DFT results

PBE+D3(BJ) predicts that a two-dimensional crystal of BiSbS3 (No. 8) (2-layer) has a cleavage energy E_cl of 0.35 J m⁻².
RPBE predicts that Fe3Ta (No. 225) has a net magnetization of 1.29 μB per atom.
GW (G₀W₀@PBE) predicts that AlInPAs (I212121) has a theoretical E_g of 1.87 eV.
PBE+D3(BJ) gives a sheet of In2SbBi (P4mm) (2 layers) (remark: doubtful) a vacuum work function of 4.10 eV.
DFT-LDA predicts that the (010) surface of Bi2Sb2Se3Te3 (C2/m) (8.4 Å film) has an E_vac − E_VBM of 4.75 eV.
DFT (PBE) gives HgSbAsO6 (P312) a bulk modulus B of 111 GPa.
PBE+D3(BJ) gives a two-dimensional crystal of ordered HfS1.5Se0.5 (No. 8) (2-layer) a theoretical minimum direct band gap of 0.815 eV.
DFT (PBEsol) predicts that neutral v_In in InSc2N3 (No. 164) (48-atom simulation cell) has a largest on-site spin moment of 0.114 Bohr magnetons.
DFT (PBEsol) predicts that Ni_Pd in PdNbSi (No. 62) (x_Ni = 12.5%) has a DOS within ~0.4 eV of E_F of 0.572 states/eV per atom.
DFT (PBE) predicts that the (111) face of fcc Cu (12.6 Å thick) has an average distance from each atom to its closest neighbor of 2.558 angstrom, a film thickness measured between the outermost atomic centers of 10.46 angstrom and a minimum atomic pair distance r_min of 2.557 angstrom.
DFT (PBEsol) gives Sn_Sc in ScAuO2 (No. 166) (substituted fraction x = 1/7) a largest on-site spin moment of 0.257 Bohr magnetons.
DFT (PBE) gives the (001) face of γ-AlLiO2 (7.8 Å thick) (remark: doubtful: it includes the strain energy of another functional's geometry) a surface energy per unit area of 1.60 J m⁻².
DFT (PBEsol) gives a neutral O vacancy (site 1 of 4) in ZrHf3O8 (Pmmm) (24-atom cell, from the pure elements) a formation enthalpy of 7.02 eV.
DFT (PBEsol) predicts that the (001) face of scheelite ZrGeO4 (7.9 Å thick) has an average distance from each atom to its closest neighbor of 1.835 angstrom, a film thickness measured between the outermost atomic centers of 7.048 angstrom and a minimum atomic pair distance r_min of 1.781 angstrom.
DFT (PBE) gives the (001) face of GaCl2 (No. 52) (14.2 Å thick) an E_vac − E_VBM of 6.96 eV.
PET-MAD-S 1.6 (machine-learned potential) gives ordered ZnSe0.2Te0.8 (No. 160) (remark: without LO-TO splitting) an ω_max(Γ) of 220 1/cm.